DFT results

A neutral Hf vacancy (site 3 of 3) in Hf5Co4Pd (P4/mmm) (40-atom cell, from the pure elements) was studied in r2SCAN, where its formation energy equals 2.5 eV.
Within PBEsol, the neutral vacancy (12-fold site) in A15 Fe (Pm3̄n, cubic) (32-atom cell, μ_i = μ_i(pure element)) is found to have a formation energy of 2.5 eV.
Within PBEsol, a neutral missing nitrogen atom (site 3 of 7) in monoclinic AsGa₇InN₇ (Pm, monoclinic) (32-atom cell, μ_i = μ_i(pure element)) is found to have a formation energy of 1.5 eV.
Neutral gallium on the lanthanum site in tetragonal AuGa₇La₂ (P4̄m2, tetragonal) (30-atom cell, μ_i = μ_i(pure element)) was studied in r²SCAN+SOC (remark: doubtful: it includes the strain energy of another functional's geometry), where its formation energy equals 3.8 eV.
Within HSE06, neutral germanium on the tin site in tetragonal GeSiSn₂ (I4̄2d, tetragonal) (32-atom cell, μ_i = μ_i(pure element)) (remark: doubtful: it includes the strain energy of another functional's geometry) is found to have a formation energy of 0.1 eV.
Within HSE06, a neutral missing gallium atom in rhombohedral Al₄Ga₃P₇ (R3, rhombohedral) (28-atom cell, μ_i = μ_i(pure element)) is found to have a formation energy of 5.2 eV.
A neutral Cu-on-Pd antisite (next to 6 Cu, 3 In and 3 Pd) in Pd4Cu3In2 (C2/m) (36-atom cell, from the pure elements) was studied in optB88-vdW (remark: doubtful: it includes the strain energy of another functional's geometry), where its formation energy equals 0.5 eV.
Within r2SCAN, a neutral missing germanium atom (site 3 of 14) in trigonal Ge₁₄SiSn (P3m1, trigonal) (64-atom cell, μ_i = μ_i(pure element)) (remark: doubtful) is found to have a formation energy of 2.3 eV.
A neutral missing scandium atom in tetragonal Ga₂LaSc₂ (I4/mmm, tetragonal) (25-atom cell, μ_i = μ_i(pure element)) was studied in r²SCAN+rVV10+SOC (remark: doubtful: it includes the strain energy of another functional's geometry), where its formation energy equals 2.1 eV.
Within OFR2, neutral palladium on the selenium site (3-fold site) in tetragonal Pd₅Se₈ (I4̄m2, tetragonal) (26-atom supercell, Pd-rich conditions) (remark: doubtful: it includes the strain energy of another functional's geometry) is found to have a formation energy of 0.5 eV.
Within LDA, a neutral missing fluorine atom (5-fold site) in tetragonal Cs₂F₅In (P4/mmm, tetragonal) (32-atom cell, μ_i = μ_i(pure element)) (remark: doubtful: it includes the strain energy of another functional's geometry) is found to have a formation energy of 5.1 eV.
Within HSE06, a neutral missing aluminum atom in hexagonal AlBa₃N₃ (P6₃/m, hexagonal) (42-atom cell, μ_i = μ_i(pure element)) (remark: doubtful: it includes the strain energy of another functional's geometry) is found to have a formation energy of 5.8 eV.
Neutral oxygen in an interstitial position in tetragonal NaRbSe (P4/nmm, tetragonal) (24-atom cell, μ_i = μ_i(pure element)) was studied in LAK (remark: doubtful: it includes the strain energy of another functional's geometry), where its formation energy equals -1.2 eV.
Within r2SCAN, a neutral missing lithium atom (site 2 of 2) in monoclinic AlGa₂Li₃O₆ (C2/m, monoclinic) (36-atom cell, μ_i = μ_i(pure element)) is found to have a formation energy of 5.4 eV.
Within PET-MAD-S 1.6 (machine-learned potential), neutral magnesium on the silver site in rhombohedral AgMg₄Pd₂Rh (R3̄m, rhombohedral) (32-atom cell, μ_i = μ_i(pure element)) is found to have a formation energy of 0.4 eV.
Within r2SCAN, a neutral Y vacancy in La2YO3 (P-3m1) (24-atom cell, from the pure elements) is found to have a formation energy of 1.8 eV.
Within LDA, a neutral As-on-P antisite (next to 3 Al and 1 In) in In5Al3P3As5 (Pm) (32-atom cell, from the pure elements) (remark: doubtful: it includes the strain energy of another functional's geometry) is found to have a formation energy of 0.0 eV.
Within PBEsol, a neutral missing niobium atom in tetragonal CoNb₂Rh (P4/mmm, tetragonal) (32-atom cell, μ_i = μ_i(pure element)) (remark: doubtful) is found to have a formation energy of 2.0 eV.
A neutral missing nickel atom (next to 11 Al and 1 Ni) in monoclinic Al₈Ni₃ (C2/m, monoclinic) (33-atom supercell, Al-rich conditions) was studied in PBEsol, where its formation energy equals 0.7 eV.
A neutral missing tellurium atom (next to 2 Bi, 3 Na and 1 Sb) in monoclinic BiNa₂SbTe₄ (P2/m, monoclinic) (32-atom cell, μ_i = μ_i(pure element)) was studied in r²SCAN+D3(BJ)-ATM+SOC (remark: doubtful: it includes the strain energy of another functional's geometry), where its formation energy equals 2.0 eV.
A neutral H interstitial in SrBiBS4 (P-1) (28-atom cell, from the pure elements) was studied in MS0 (remark: doubtful: it includes the strain energy of another functional's geometry), where its formation energy equals 1.5 eV.
A neutral Hf vacancy (3-fold site) in Hf4SiC2 (P21/m) (28-atom cell, from the pure elements) was studied in r²SCAN-L (remark: doubtful: it includes the strain energy of another functional's geometry), where its formation energy equals 4.5 eV.
Within r2SCAN, a neutral missing bromine atom in tetragonal Br₄Cs₂I₂Sn (I4/mmm, tetragonal) (36-atom cell, μ_i = μ_i(pure element)) is found to have a formation energy of 1.7 eV.
Within HSE06, a neutral Nb vacancy in Sr2CaNbO6 (P21/c) (40-atom cell, from the pure elements) (remark: doubtful: it includes the strain energy of another functional's geometry) is found to have a formation energy of 8.9 eV.
A neutral missing cesium atom in cubic Cl₃CsMn (40-atom cell, μ_i = μ_i(pure element)) was studied in MS0 (remark: doubtful: it includes the strain energy of another functional's geometry), where its formation energy equals 5.0 eV.
Within PBEsol, neutral carbon on the nitrogen site (site 3 of 3) in monoclinic CHf₆N₅ (P2/m, monoclinic) (24-atom cell, μ_i = μ_i(pure element)) is found to have a formation energy of 1.5 eV.
A neutral silver interstitial in tetragonal AgBi₄Pd₃Sr₂ (P4̄m2, tetragonal) (30-atom cell, μ_i = μ_i(pure element)) was studied in HSE06 (remark: doubtful: it includes the strain energy of another functional's geometry), where its formation energy equals 0.8 eV.
Within PBEsol, a neutral missing silicon atom in tetragonal HfPt₂Si₂ (I4/mmm, tetragonal) (25-atom cell, μ_i = μ_i(pure element)) is found to have a formation energy of 1.0 eV.
A neutral missing selenium atom (next to 1 Cd and 3 Zn) in rhombohedral CdS₂Se₂Zn₃ (R3m, rhombohedral) (32-atom cell, μ_i = μ_i(pure element)) was studied in r²SCAN+D4, where its formation energy equals 3.7 eV.
Neutral silver on the gold site (next to 8 Ag and 4 Au) in tetragonal Ag₂Au₃ (I4/mmm, tetragonal) (25-atom supercell, Ag-rich conditions) was studied in PET-OMat-S (machine-learned potential), where its formation energy equals 0.0 eV.
Neutral hydrogen in an interstitial position in monoclinic As₂HfS₂Zr (C2, monoclinic) (30-atom cell, μ_i = μ_i(pure element)) was studied in r2SCAN, where its formation energy equals 0.7 eV.
Within HSE06, a neutral Rh vacancy (site 1 of 3) in Sr2Rh4Sn3Bi (P-4m2) (30-atom cell, from the pure elements) (remark: doubtful: it includes the strain energy of another functional's geometry) is found to have a formation energy of 1.2 eV.